DFT results

Compound; Space group; System; Method; Remark; Result
ZrIn3; Pm-3m; -; r²SCAN+rVV10; -; "density of electronic states g(E) within roughly 0.2 eV on either side of the Fermi level 0.526 states/eV per atom; Voigt–Reuss–Hill shear modulus 21.62 GPa; VRH Young's modulus 59.77 GPa; C11 105.3 GPa; C12 74.49 GPa; C44 27.12 GPa"
WRh3; P6_3/mmc, no. 194; -; RPBE; -; density of electronic states g(E) within roughly 0.2 eV on either side of the Fermi level 0.775 states/eV per atom
Ba3Gd2Al5Sn; P-6m2, no. 187; -; PBE+U; -; maximum local spin moment 7.070 μ_B
B2NP; P3m1, no. 156; -; GFN1-xTB (tight binding); without LO-TO splitting; highest-frequency Γ mode without LO–TO splitting 881 cm-1
α-lead(II) oxide; -; -; LDA; -; wavenumber of the lowest-lying optical phonon at the Brillouin zone centre (negative if imaginary) 87.09 cm-1
LiAgGa2S4; I-42m, no. 121; (001)-plane biaxial strain: +1.2%; HSE06@PBE; -; calculated minimum direct band gap 2.502 eV
Fe3Co2Pd; P4/mmm, no. 123; -; PBEsol; -; ΔHf -0.01 eV atom⁻¹
RuCo; C2/m, no. 12; +2.25% strain along [010], no Poisson relaxation; PBE; -; "average nearest-neighbor distance 2.547 angstrom; minimum first-shell distance around Co 2.528 angstrom; maximum first-shell Co–neighbour separation r_max 2.707 angstrom"